Compound; Functional; Remark; Result; measured
R3c BiAlO3(11-20) on F-43m AlP(110); r²SCAN+rVV10 with HSE06 band edges; -; E_v(BiAlO3) - E_v(AlP) -1.78 eV; -
hexagonal NbN(10-10)/monoclinic MgGeO3(110) stack; r²SCAN+rVV10; -; "shortest interatomic distance across the interface 2.19 Å; interfacial dipole 0.40 eV"; -
rhombohedral Al2O3(0001)/hexagonal WS2(0001) stack; r²SCAN+rVV10 with HSE06 band edges; -; "E_v(Al2O3) - E_v(WS2) -1.88 eV; E_c(Al2O3) - E_c(WS2) 4.81 eV"; -
HgxCd1−xS (x = 0.1875)/HgxCd1−xS (x = 0.375) interface grown on InP(001); HSE06 + SOC; -; "E_c(Hg0.375Cd0.625S) - E_c(Hg0.1875Cd0.8125S) -0.217 eV; E_v(Hg0.1875Cd0.8125S) - E_v(Hg0.375Cd0.625S) -0.140 eV; calculated band gap of Hg0.1875Cd0.8125S 1.727 eV; calculated band gap of Hg0.375Cd0.625S 1.370 eV"; -
largely disordered Al3Cd electrode on a-ZrO2, interfacial oxygen 4.5 nm⁻²; r²SCAN with HSE06 band edges; "a learned potential made the glass; doubtful"; Schottky barrier height for holes 4.373 eV; -
cubic K2Se(110)/mullite-type Bi2Al4O9(001) stack; r²SCAN+rVV10 with HSE06 band edges; -; "E_v(K2Se) - E_v(Bi2Al4O9) 1.06 eV; E_c(K2Se) - E_c(Bi2Al4O9) 0.17 eV"; -
body-centered cubic Na(100)/cubic ScN(100) stack; r²SCAN+rVV10; this method failed a lab check: work of separation; ideal work of separation 0.44 J/m2; -
TiO2(001) (anatase type) with an Au(001) overlayer; r²SCAN+rVV10; this method failed a lab check: a work of adhesion's change between two substrates; "ideal work of separation 0.83 J/m2; work of adhesion (capped at twice the metal surface energy) 0.83 J/m2; contact angle θ 114 deg"; Au on TiO2: work of adhesion = 0.54 J/m² ((110) face, solid metal particles, ultrahigh vacuum, GISAXS particle shape)